Computed values

When In2Cr2Ti7N8 (space group P-3m1) is calculated with r2SCAN meta-GGA, the ρ is 6.18 g/cm3, the formation energy ΔE_cp relative to the most competing phases is 40 meV per atom, the E_coh is 5.84 eV/atom and the density of states at the Fermi level is 0.39 per eV per atom.